Computed values

Within DFT (r2SCAN), a (3 3 2)-oriented surface of Y$_{4}$Ir$_{3}$ (#220) is found to have a γ$_{surf}$ of 1.34 J/m^2.
Within DFT (r2SCAN), a (11$\bar{2}$0)-oriented surface of W$_{2}$O$_{7}$ (#146) (remark: may be polar) is found to have a γ$_{surf}$ of 0.77 J/m^2.
A (1 1 0)-oriented surface of In$_{3}$Al$_{3}$SiS$_{8}$ (#16) was studied in r2SCAN+rVV10 (remark: may be polar), where its γ$_{surf}$ equals 0.56 J/m^2.
The (111) surface of RhIrP (F-43m) was studied in DFT (r2SCAN), where its γ$_{surf}$ equals 1.87 J/m^2.
Within DFT-PBEsol, a (1 1 0)-oriented surface of Hf$_{4}$CuAu$_{3}$ (#25) (remark: perhaps lowered by a distortion) is found to have a γ$_{surf}$ of 1.73 J/m^2.
Within r2SCAN+U, the (101) surface of Ba2SrFe2TiO8 (P4/mmm) (remark: may be polar) is found to have a γ$_{surf}$ of 1.22 J/m^2.
Within DFT (r2SCAN), a (2 1 0)-oriented surface of CuCo$_{5}$Se$_{8}$ (#216) is found to have a γ$_{surf}$ of 0.84 J/m^2.
A (0 1 2)-oriented surface of Cr$_{3}$Nb$_{9}$S$_{16}$ (#4) was studied in DFT (r2SCAN), where its γ$_{surf}$ equals 1.27 J/m^2.
Within DFT (r2SCAN), the (311) surface of double perovskite Sr2AlTaO6 (Fm-3m) is found to have a γ$_{surf}$ of 1.53 J/m^2.
The (100) surface of Ti5Os8Ge3 (Pm-3m) was studied in DFT (r2SCAN) (remark: may be polar), where its γ$_{surf}$ equals 3.06 J/m^2.
A (1 0 2)-oriented surface of AgCu$_{2}$NbTe$_{4}$ (#111) was studied in DFT (r2SCAN), where its γ$_{surf}$ equals 0.49 J/m^2.
Within DFT (r2SCAN), a (1 1 $\bar{2}$)-oriented surface of double perovskite strontium yttrium tantalate is found to have a γ$_{surf}$ of 1.28 J/m^2.